First-principles data

Ir2CuAl4 (R-3m), shear strain of +2.25% between the [1-100] and [11-20] directions by PET-OMAD-S (machine-learned potential) → frequency of the lowest Γ-point optical mode (negative values denote imaginary frequencies) 63.77 1/cm
Ga2AlSb3 (P3m1) by PBEsol → frequency of the lowest Γ-point optical mode (negative values denote imaginary frequencies) 28.13 1/cm
Sr2CdP2 (P3m1) by r²SCAN → frequency of the lowest Γ-point optical mode (negative values denote imaginary frequencies) 64.29 1/cm
W3S8O (Cmmm), 8 GPa by vdW-DF-cx → frequency of the lowest Γ-point optical mode (negative values denote imaginary frequencies) -407.5 1/cm
LaCu3Ge (Cm) by PET-OMat-S (machine-learned potential) → frequency of the lowest Γ-point optical mode (negative values denote imaginary frequencies) 30.25 1/cm
VPt2Se4Te2 (C2/m) by r²SCAN+rVV10 → frequency of the lowest Γ-point optical mode (negative values denote imaginary frequencies) -62.94 1/cm
In3Al3P5As (Cm), lattice fixed to that of In3Al3P5Sb by HSE06 → frequency of the lowest Γ-point optical mode (negative values denote imaginary frequencies) 63.10 1/cm
ScZrW4 (F-43m), -2.25% biaxial strain in (111), no Poisson relaxation by r²SCAN → frequency of the lowest Γ-point optical mode (negative values denote imaginary frequencies) 135.9 1/cm
MnP-type PtGe (Pnma), +1.5% biaxial strain in the (001) plane by r²SCAN → frequency of the lowest Γ-point optical mode (negative values denote imaginary frequencies) 25.31 1/cm
β1-Cu3Al, +2% biaxial strain in (111), no Poisson relaxation by r²SCAN → frequency of the lowest Γ-point optical mode (negative values denote imaginary frequencies) 143.6 1/cm
TaMo2S5Se (P3m1) by r²SCAN+D3(BJ) → frequency of the lowest Γ-point optical mode (negative values denote imaginary frequencies) 22.64 1/cm
AlTi5 (P-6m2), at 10 GPa by PBEsol → frequency of the lowest Γ-point optical mode (negative values denote imaginary frequencies) 73.71 1/cm
Co2Sn2Ge (P-3m1), on the lattice of Co2Al2Ge by SevenNet-0 (machine-learned potential) → frequency of the lowest Γ-point optical mode (negative values denote imaginary frequencies) 107.0 1/cm
In3GaSbAs3 (Amm2), +3.6% biaxial strain in the (100) plane by SevenNet-0 (machine-learned potential) → frequency of the lowest Γ-point optical mode (negative values denote imaginary frequencies) 45.14 1/cm
Sc3NiAl5 (P-62m) by HSE06 → frequency of the lowest Γ-point optical mode (negative values denote imaginary frequencies) 156.2 1/cm
Mn5Ge (P-3m1) by r²SCAN → frequency of the lowest Γ-point optical mode (negative values denote imaginary frequencies) 78.03 1/cm
Rb2CuAuC4 (Pmmm), at 0.5 GPa by MACE-MPA-0 (machine-learned potential) → frequency of the lowest Γ-point optical mode (negative values denote imaginary frequencies) 34.05 1/cm
Li4AgNI2 (Immm) by r²SCAN → frequency of the lowest Γ-point optical mode (negative values denote imaginary frequencies) 55.65 1/cm
zinc-blende SiGe, +1.2% strain applied along the [001] axis by HSE06 → frequency of the lowest Γ-point optical mode (negative values denote imaginary frequencies) 419.4 1/cm
In3Ga3SSe5 (Cm) by r²SCAN+D3(BJ) → frequency of the lowest Γ-point optical mode (negative values denote imaginary frequencies) 46.66 1/cm
CdSbP (C2), +1.5% [100] uniaxial strain, lateral dimensions fixed by LDA → frequency of the lowest Γ-point optical mode (negative values denote imaginary frequencies) 46.94 1/cm
YCuZn (Cmcm) by PET-OMAD-S (machine-learned potential) → frequency of the lowest Γ-point optical mode (negative values denote imaginary frequencies) 90.83 1/cm
AlPt (P4/mmm) by HISS → frequency of the lowest Γ-point optical mode (negative values denote imaginary frequencies) 217.4 1/cm
BeMgSn2As4 (I-42m) by BEEF-vdW → frequency of the lowest Γ-point optical mode (negative values denote imaginary frequencies) 74.01 1/cm